Calculated properties

According to DFT-r2SCAN, Sc₂MgRh₄Ga (P4/mmm, No. 123) has an electrons per atom (filled shells, Sc 3d) of 1.8, a band centre from the Fermi level (filled shells, Sc 3d) of -2.53 eV, an electrons per atom (filled shells, Rh 4d) of 8.5, a band centre from the Fermi level (filled shells, Rh 4d) of -2.39 eV, an electrons per atom (filled shells, Ga 4s) of 1.2 and a band centre from the Fermi level (filled shells, Ga 4s) of -6.93 eV.
According to DFT-r2SCAN, Ba₂AlNbS₆ (R-3m, No. 166) has an electron mass (in the ab plane) of 0.60 m_e and an electron mass (along c) of 0.32 m_e.
According to r2SCAN+rVV10, DyAgTe2 (P-421m) has a field gradient Vzz (Ag) of 4.35 ×10²¹ V/m², a field gradient's asymmetry (Ag) of 0.00, a field gradient Vzz (Te) of 12.8 ×10²¹ V/m² and a field gradient's asymmetry (Te) of 0.89.
According to DFT-r2SCAN, SrScIn (P63/mmc) has an absorption of a small sphere in water (400 to 700 nm) of 22 μm²/μm³ and an absorption of a small sphere in water (700 to 1350 nm) of 5.1 μm²/μm³.
At the DFT-r2SCAN level, Y₄PdSn₃ (Pmm2, No. 25) (remark: metallic, and in good metals electrons carry most of the heat) shows a bulk over shear modulus of 2.10, a longitudinal sound speed of 4.30 km/s, a transverse sound speed of 2.32 km/s, a mean sound speed of 2.59 km/s, a Debye temperature of 259 K and a minimum lattice thermal conductivity of 0.56 W/(m K).
At the DFT-r2SCAN level, the 119Sn Mössbauer spectrum of Li5Fe3Sn2O10 (P-1) shows an isomer shift against CaSnO3 or SnO2 (Sn) of 0.24 mm/s, a quadrupole splitting (Sn) of -0.36 mm/s, a field gradient Vzz (Sn) of 4.29 ×10²¹ V/m² and a field gradient's asymmetry (Sn) of 0.25.
According to DFT-r2SCAN, Er₃FeSi₃ (C2/m, No. 12) has a mean Bader basin volume (Er) of 16.6 Å³, a mean Bader basin volume (Fe) of 15.5 Å³ and a mean Bader basin volume (Si) of 23.3 Å³.
At the r2SCAN shifted to the HSE06 gap level, La₂YTaO₇ (Cmcm, No. 63) shows a refractive index at long wavelengths of 2.03, an electronic permittivity of 4.11, a refractive index at 589 nm of 2.07, a birefringence at long wavelengths of 0.033, a birefringence at 589 nm of 0.037 and a Abbe number of 37.
At the r2SCAN+rVV10 level, Cs₄CaCd₃Br₁₂ (Im-3m, No. 229) shows a mean Bader charge (Cs) of 0.87 e, a mean Bader charge (Ca) of 1.54 e, a mean Bader charge (Cd) of 1.11 e and a mean Bader charge (Br) of -0.70 e.
According to DFT-r2SCAN, Rb3TeO4F (P-43m) has a shear modulus of 11.0 GPa, a Young's modulus of 29.1 GPa, a Poisson ratio of 0.32, a density of 3.78 g/cm³, a hydrostatic bulk modulus of 27.5 GPa and a universal anisotropy index of 0.68.
At the r2SCAN+rVV10 level, SrYCuTe₂Se (Cmcm, No. 63) shows a shear modulus of 30.1 GPa, a Young's modulus of 75.2 GPa, a Poisson ratio of 0.25, a density of 5.84 g/cm³, a hydrostatic bulk modulus of 50.1 GPa and a universal anisotropy index of 0.26.
According to DFT-HSE06, Sr₂TiWO₆ (P-1, No. 2) has a calculated band gap of 0.00 eV.
At the r2SCAN shifted to the HSE06 gap level, Li₂AgBrCl₂ (Cmc2₁, No. 36) shows a refractive index at long wavelengths of 1.72, an electronic permittivity of 2.95, a refractive index at 589 nm of 1.75, a birefringence at long wavelengths of 0.018, a birefringence at 589 nm of 0.023 and a Abbe number of 36.
According to DFT-r2SCAN, BaMgPd2 (Pmmn) has a colour CIELAB (L*) of 75, a colour CIELAB (a*) of -1, a colour CIELAB (b*) of 9 and a colour CIELAB (C*) of 10.
At the r2SCAN+U level, CuZn(SO₄)₂ (P2₁/c, No. 14) shows a net magnetic moment of 0.00 μB per atom.
According to r2SCAN+rVV10 shifted to the HSE06 gap, C₈H₁₀N₄Se₂ (C2/c, No. 15) has an onset of direct absorption at 1 per μm of 2.97 eV, a calculated onset above band gap of 0.00 eV, an onset of direct absorption at 10 per μm of 3.28 eV, a direct absorption at 589 nm of 0.00 per μm and an efficiency of an ideal solar cell 0.5 μm thick by direct absorption of 4.8 %.
At the DFT-r2SCAN level, Ca₂NiCu₂ (Immm, No. 71) shows a mean Bader basin volume (Ca) of 14.8 Å³, a mean Bader basin volume (Ni) of 23.4 Å³ and a mean Bader basin volume (Cu) of 21.3 Å³.
At the DFT-r2SCAN level, the 119Sn Mössbauer spectrum of Cr4SnGeN2 (P-6m2) shows an isomer shift against CaSnO3 or SnO2 (Sn) of 1.88 mm/s, a quadrupole splitting (Sn) of 1.85 mm/s, a field gradient Vzz (Sn) of -22.3 ×10²¹ V/m² and a field gradient's asymmetry (Sn) of 0.00.
At the r2SCAN+U level, SrFe(TeO₃)₂ (C2/c, No. 15) shows an electron density of states mass of 7.6 m_e, an effective density of conduction states at 300 K of 5.2e+20 per cm³, a distance to the next conduction band of its spin of 0.01 eV, a hole mass of 38 m_e, a hole density of states mass of 16 m_e and an effective density of valence states at 300 K of 1.6e+21 per cm³.
At the r2SCAN+rVV10 level, PdTeI (P4₂/mmc, No. 131) shows a nearest neighbours (Pd–Te) of 2.61 Å and a nearest neighbours (Pd–I) of 2.74 Å.
According to r2SCAN+U, Sc₂AlCrO₆ (R3, No. 146) has a net magnetic moment of 0.00 μB per atom.
According to DFT-r2SCAN, Ta6W3Mo (P21/m) has a states at the Fermi level of 0.88 per eV per atom.
At the DFT-HSE06 level, TlSrHoCl₆ (P-31c, No. 163) (remark: 4f levels left out) shows a calculated band gap of 5.40 eV.
At the r2SCAN+rVV10 level, NiPtTe4 (P2/m) shows a nearest neighbours (Ni–Te) of 2.59 Å and a nearest neighbours (Pt–Te) of 2.68 Å.